Simulation summary

the Co(CH2CHCH2)(CO)3* → Co(CO)3* + CH2CHCH2* step on Si-terminated CoSi2(111) already holding 2.7 N(CH3)2* per nm² (periodic surface cell of 1.49 square nanometres) was studied in harmonic transition-state theory on rev-vdW-DF2 (remark: this method missed its lab check on clean surfaces' barriers; the path may rise further; a lower path may have been missed; only an estimate, as no saddle converged; may be too fast, as any rise to the separated fragments isn't counted), where its log10 of the rate constant of the forward reaction in s⁻¹ at 200 °C equals 2.7, its log10 of the rate constant of the forward reaction in s⁻¹ at 300 °C equals 4.5, its log10 of the rate constant of the forward reaction in s⁻¹ at 400 °C equals 5.7 and its log₁₀ of the reaction probability per gas-surface collision at 300 °C, without blocking by the layer equals -7.1.
a free-standing (-101) slab of monoclinic (P21/c) HfO2 with 8 cation layers (3 HCl adsorbed on each surface per 35 Å² cell) was studied in r2SCAN+rVV10 (remark: not checked against measurements), where its average net charge from Bader analysis of surface OH attached to 2 metal centers equals -0.66 e, its avg. M–OH bond length (surface OH, bound to 3 cations) equals 2.23 Å and its average net charge from Bader analysis of surface OH attached to 3 metal centers equals -0.70 e.
Within transition-state theory on ωB97M-V//r2SCAN+rVV10, the reaction Sn-O-H* + HfCl4 → Sn-O-HfCl3* + HCl (next cycle's ligand exchange; following O-H* + SnCl4 → O-SnCl3* + HCl and then O-SnCl3* + H2O → O-SnCl2(OH)* + HCl and then O-SnCl2(OH)* + H2O → O-SnCl(OH)2* + HCl and then O-SnCl(OH)2* + H2O → O-Sn(OH)3* + HCl; the grafted Sn is bonded to one O and one OH of the surface) on α-cristobalite SiO2(101) with 4.9 single silanols per nm² (1.63 nm² cell) (remark: r2SCAN+rVV10 missed its lab check on barriers; a lower path may exist; the products lie above the transition state; the starting surface has a lower form) is found to have a lg(k/s⁻¹), adsorbed state → TS, at 100 °C of 0.4 and a lg(k/s⁻¹), adsorbed state → TS, at 200 °C of 3.1.
Within HSE06 + one-dimensional multiphonon theory, aluminum-site strontium (Sr_Al) in wurtzite AlN [P6_3mc] (μ_tot(q = 0) = 1 μB, μ_tot(q = -1) = 0 μB) (remark: the carrier changes its orbital on the way; from an extrapolated curve; depends on where the coupling is taken; such values missed their lab check badly, and real capture can be far faster) is found to have a hole-capture cross section of the -1 charge state at 300 K, direct multiphonon process of 2.1e-14 cm², a hole-capture cross section of the -1 charge state at 150 K, direct multiphonon process of 2.8e-14 cm², a hole-capture cross section of the -1 charge state at 450 K, direct multiphonon process of 2e-14 cm², a Cp (300 K, direct multiphonon capture, defect charge q = -1 before capture) of 1.9e-07 cm³/s and an apparent activation energy Eσ for hole capture at charge -1, from the cross-section near 300 K of 0.00 eV.
Within r2SCAN, the antipolar Pbca phase of HfO2 with uncompensated oxygen vacancies at 3.12% of the oxygen sites (clamping: polar-phase (001) plane at +2% biaxial strain, orientation: lowest in energy for this phase, cell: Hf32O62) (remark: not checked against measurements) is found to have a smallest pseudocubic lattice constant of 4.926 Å, an intermediate edge length of the pseudocubic cell of 5.128 Å and a pseudocubic long-axis length of 5.350 Å.
Within r2SCAN, Mn on Ga's site next to interstitial Be in wurtzite GaN [P63mc] (charge +2, Cs symmetry, local vibrational mode: the 2nd highest of 7) is found to have a fraction of the mode's kinetic energy localized on the defect's Be atom of 0.61, a mode kinetic energy fraction on N at 1.68 Å from the defect Be atom (higher value of 2 such neighbors) of 0.12, a KE(N)/KE(mode) for N at 1.68 Å from defect Be (lower ratio of 2 such atoms) of 0.11 and a vibration angle of the defect's Be atom with respect to the c-axis of 90 degrees.
Within RPBE//rev-vdW-DF2, the reaction Ru(EtCp)2* → Ru(EtCp)* + (EtCp)* on Ru(0001) precovered with 7.5 CO per nm² (1.59 nm² cell) (remark: the clean surface's value is doubtful; DFT didn't follow the whole path) is found to have a difference in gas-referenced transition-state energy between the covered and clean surfaces (covered − clean) of 0.49 eV.
Within r2SCAN, a Ge dangling bond (backed by three Si) with added F near the interface of SiO2 on relaxed Si0.75Ge0.25(001) (at a depth of 0.6 Å in the Si0.75Ge0.25 from interface 2) (remark: one site in one model; the site was built around H, so may be tight; a lower structure may be missing; not checked against measurements) is found to have a binding energy of F relative to a free F atom (positive if bound), charge state 0 before and after binding of 4.91 eV, an energy gain upon attaching an isolated fluorine atom with the electron chemical potential at the VBM of Si0.75Ge0.25 of 4.91 eV, an energy gain on capture of a neutral F atom from vacuum (Fermi level at the centre of the Si0.75Ge0.25 gap, positive if exothermic) of 4.64 eV and a binding energy with respect to free atomic fluorine for a Fermi level at the Si0.75Ge0.25 conduction-band edge (positive means favourable) of 4.31 eV.
Ni on Zr's site in monoclinic ZrO2 [P21/c] (charge +1, spin 1/2, about C1 symmetry, nucleus: O with 1 Ni at 1.87 Å and 3 Zr at 2.19 to 2.32 Å, 3.8 Å from the atom with the most spin) was studied in HSE06 (remark: a lower, rearranged state exists), where its ¹⁷O hyperfine coupling (Axx + Ayy + Azz)/3 equals 5.77 MHz, its axial component of the ¹⁷O hyperfine tensor, (A∥ − A_iso)/2 equals 2.12 MHz, its CQ(¹⁷O) equals -7.53 MHz, its asymmetry of the EFG tensor equals 0.13, its N↑ − N↓ in the atom's Voronoi cell equals -0.013 electrons and its atomic s spin population ρs (PAW sphere) equals -0.001 electrons.
gaseous HfF3(NH3) (name: amminetrifluorohafnium) was studied in binary-encounter-Bethe (BEB) theory on G0W0 levels//ωB97X-D3(BJ) (remark: not checked against measurements), where its total EI cross section (50 eV) equals 9.66 Å², its total EI cross section (70 eV) equals 10.8 Å², its total EI cross section (100 eV) equals 11.1 Å², its total EI cross section (200 eV) equals 9.63 Å², its total EI cross section (500 eV) equals 6.11 Å² and its total EI cross section (1000 eV) equals 3.83 Å².
An O vacancy holding one H (charge 0; as H on metal; the missing O was bonded to 2 In and 1 Zn; nearest metals In at 2.1 Å, Zn at 2.2 Å, In at 2.4 Å, Ga at 3.1 Å and Ga at 3.8 Å) in InGaZnO4 in a low-density amorphous state at 4.75 g/cm³ was studied in r2SCAN (remark: not checked against measurements; a learned potential made the glass; it may ionize in a larger cell; this form is never the stable one in HSE06), where its root-mean-square width of the entire electron spin resonance spectrum arising from indium, gallium and hydrogen hyperfine interactions equals 705.6 mT, its overall ESR hyperfine broadening from In, Ga and H nuclei (standard deviation σ, single dominant nucleus excluded) equals 43.0 mT and its spin delocalization (participation ratio, fraction of the ~170-atom cell) equals 0.024.
Within PBEsol ΔSCF on r2SCAN geometries, Be on B's site next to C on B's site in BN [F-43m] (charge 0, atom: C with 4 N at 1.46 to 1.52 Å, part of the defect) (remark: such values missed their lab check) is found to have a C 1s core-level shift with respect to C_N in the -1 charge state of 8.61 eV.
SiGe (F-43m) with Pb on 1.56% of the Ge sites (3.7×10²⁰ cm⁻³) (ordered alloy, periodic array of neutral dopants, at the undoped r2SCAN lattice, site symmetry -43m) was studied in r2SCAN (remark: not checked against measurements), where its average bond length around Pb equals 2.574 Å, its Pb off-center displacement equals 0.00 Å and its mean bond distance between the atom to be replaced and its first neighbours in the perfect host crystal equals 2.402 Å.
CoCp2 adsorbed on bare bixbyite Y2O3(111) (molecularly adsorbed at 0.52 per nm²) was studied in r2SCAN+rVV10 (remark: not checked against measurements; partly dissociated, with a bond stretched by over 18%), where its binding energy to the surface (negative if bound) equals -1.30 eV.
Within optB88-vdW//rev-vdW-DF2, breakdown of RhCl(PF₃)₂* into RhCl(PF₃)* and PF₃* on an Rh(211) surface carrying a preadsorbed Si layer of 4.5 atoms per nm² (supercell area of 1.78 nm²) (remark: the same calculation in rev-vdW-DF2 missed its lab check on clean surfaces' barriers; no saddle, as the path falls straight to the products; further bonds break past the saddle) is found to have a maximum energy along the proposed reaction path, relative to the gas-phase reactant of -4.16 eV.
Within RPBE//r2SCAN+rVV10, the etch step CF3(g) → CF3 (on the site's neighbour Si), with none of the surface's bonds parted (the first reaction of CF3• near the Si-Si back bond of (*Si)2(*SiF)SiF) on dimerized Si(100)-(2×1) with one terminal Si-F bond per dimer atom (lateral cell size: 1.18 nm²) (remark: r2SCAN+rVV10 missed its lab check on barriers; another bond may react more easily; semilocal DFT tends to lower or remove radicals' barriers) is found to have a reaction barrier measured from the adsorbed initial state of 0.75 eV, a transition-state energy relative to the separated reactants of 0.97 eV, a reverse barrier height of 0.27 eV and an overall reaction barrier, taken as the greatest climb from any state to one after it of 0.97 eV.